Simulation summary

PBE+D3(BJ) predicts that a nanosheet of BiSbSe₃ [R3m] (N = 2 layers) (remark: doubtful) has an electron affinity (EA) of 5.0 eV. PBE0@PBE gives the (001) surface plane of KNaTe [Pnma] (14.1 Å thick layer) a VBM depth below vacuum of 4.5 eV. DFT-LDA predicts that ordered AlP₀.₂₅Sb₀.₇₅ [Cm] (remark: doubtful: it includes the strain energy of another functional's geometry) has an E_form of -0.2 eV per atom. DFT-LDA gives the (001) surface plane of C49 titanium disilicide [Cmcm] (7.2 Å thick layer) a density of states within about 0.2 eV of the Fermi energy of 0.445 states/eV per atom. GGA-PBE gives an As atom occupying a Te lattice site (next to 2 Hg and 2 Zn) in ordered Cd₀.₂₅Hg₀.₅Zn₀.₂₅Te [Pmm2] (x_As = 6.25%) an a-axis length of 4.570 Å, a unit-cell edge length b of 9.175 Å, a c of 6.503 Å, a ⟨d⟩ from the doped site to its 4 NNs of 2.542 Å and a ΔV_atom/V_atom of -1.939 %. GGA-PBEsol gives AlCu₂Ni [P2/m] (biaxially strained by +3.6% in the ordered crystal's own (010) plane) a density of states within about 0.4 eV of the Fermi energy of 0.443 states/eV per atom. vdW-DF-cx gives a neutral Si-on-Ni antisite (site 1 of 2) in dinickel silicide [Pnma] (24-atom supercell, Ni-rich conditions) (remark: doubtful: it includes the strain energy of another functional's geometry) a formation enthalpy of 3.3 eV. GGA-PBEsol predicts that an I atom occupying a Se lattice site in ordered Cd₀.₅Hg₀.₅Se₀.₂₅Te₀.₇₅ [P3m1] (1 of 4 replaced) has an a-axis length of 4.584 Å, a c of 14.81 Å, a ⟨d⟩ from the doped site to its 4 NNs of 3.099 Å and a ΔV_atom/V_atom of 2.673 %. MACE-MPA-0 (machine-learned potential) gives AlGeO₄Rb [P6₃] a V/N of 17 Å³/atom. GGA-PBE predicts that a Fe atom occupying a Co lattice site in B2 cobalt monosilicide (1 of 16 replaced) (remark: doubtful) has a net magnetic moment of the simulation cell (spin only) of 9.905 Bohr magnetons. r²SCAN gives Al substituting for Cd in Cd4Se3S [P-43m] (1 in 16) (remark: doubtful) a ΔE_sub of 0.2 eV. PBEsol+D3(BJ) predicts that a N atom occupying an O lattice site (next to 3 Mg and 3 Zn) in Mg₂O₃Zn [P3̄m1] (1 of 12 replaced) has a net magnetic moment of the simulation cell (spin only) of 1 Bohr magnetons and a largest single-site spin moment (m_max) of 0.382 Bohr magnetons. GGA-PBEsol predicts that the (001) surface plane of S-phase Al₂CuMg (3.5 Å thick layer) has a surface formation energy of 1.6 J/m^2. vdW-DF gives the (100) surface of RuNiGeSi [P21] (14.0 Å film) (remark: doubtful: it includes the strain energy of another functional's geometry) a surface formation energy of 1.2 J/m^2. GGA-PBEsol gives the (110) surface plane of L10 GaTi (3.9 Å thick layer) a work function Φ of 4.1 eV. WC predicts that the (110) surface plane of Co₂PdPt [Pmmm] (4.4 Å thick layer) has a density of states within about 0.2 eV of the Fermi energy of 1.356 states/eV per atom, a spin polarisation in the vicinity of the Fermi level of -74.14 % and a largest single-site spin moment (m_max) of 2.039 Bohr magnetons. GGA-PBEsol gives a (112̄0) thin film of AlGaSr (t ≈ 11 Å, outermost Al atoms replaced with In) a work function Φ of 3.8 eV. r²SCAN+rVV10 predicts that Ag substituting for Mg (site 1 of 2) in MgS [P63mc] (1 in 16) (remark: doubtful: it includes the strain energy of another functional's geometry) has a ΔE_sub of 4.2 eV. GGA-PBEsol predicts that a Cl atom occupying a Te lattice site (site 2 of 5) in GeSb₂SnTe₅ [Cm] (1 of 20 replaced) (remark: doubtful: it includes the strain energy of another functional's geometry) has a ΔE_sub of -1.0 eV. GGA-PBE gives the neutral C self-interstitial in AlCNbTi [P3̄m1] (32-atom supercell) a density of states within about 0.4 eV of the Fermi energy of 0.394 states/eV per atom. GGA-PBEsol predicts that the (101̄0) surface plane of Cr₃NiSb₄ [P3̄m1] (6.8 Å thick layer) has a surface formation energy of 1.1 J/m^2. PBE+D3(BJ) predicts that a nanosheet of HfSeTe [P3m1] (1 layer thick) has a cleavage energy Ecl of 0.5 J/m^2. PET-OMat-S (machine-learned potential) gives the (112̄0) surface plane of CoPd [R3̄m] (8.0 Å thick layer) a surface formation energy of 1.7 J/m^2. GGA-PBEsol predicts that the (100) surface plane of ordered Sr₀.₅Ca₀.₅TiO₃ [I4̄2m] (5.4 Å thick layer) has a surface formation energy of 0.9 J/m^2. GGA-PBE gives ordered Mg₀.₅Zn₀.₅Te [P4̄m2] a maximum phonon frequency at Γ (simulation cell) of 263.9 1/cm and an enthalpy of mixing ΔH_mix from the F4̄3m end members MgTe and ZnTe of 15.77 meV/atom. r²SCAN+D3(BJ) predicts that S₃SeSnTa [Pm] has a V/N of 23 Å³/atom. PET-OMat-S (machine-learned potential) gives neutral H at an interstitial site in AlCuTi₂ [P4/mmm] (pure-element reservoirs, 32-atom supercell) a formation enthalpy of -0.3 eV. PET-OMat-S (machine-learned potential) predicts that the (112̄0) surface plane of Pb₄Se₄SnTe [R3m] (8.7 Å thick layer) has a surface formation energy of 0.2 J/m^2. GGA-PBEsol predicts that a Ba atom occupying a Sr lattice site in cubic Laves phase Pd₂Sr (x_Ba = 12.5%) has an a-axis length of 7.799 Å, a ⟨d⟩ from the doped site to its 16 NNs of 3.288 Å and a ΔV_atom/V_atom of 0.709 %. GGA-PBEsol gives the (110) surface plane of chalcopyrite copper aluminum diselenide (3.9 Å thick layer) an electron affinity (EA) of 3.4 eV. r²SCAN gives a neutral vacant Li site in Cl₈Li₆V Suzuki phase (30-atom supercell) a net magnetic moment of the simulation cell (spin only) of 4.999 Bohr magnetons and a largest single-site spin moment (m_max) of 2.286 Bohr magnetons. r²SCAN gives a neutral vacant Al site in ordered Al₀.₂Sc₀.₈N [R3̄m] (40-atom supercell) a mean radial displacement of the defect's first coordination shell (positive outward) of 0.118 Å and a largest atomic shift in the host crystal of 0.123 Å.